Simulation summary

crystal & space group & expt. & functional & theoretical minimum direct band gap [eV] \\
\hline
HfZr₂GeO₈ & Amm2 & - & HSE06 & 4.237 \\
rock-salt KBr & Fm-3m & band gap = 7.5 eV & r²SCAN & 5.068 \\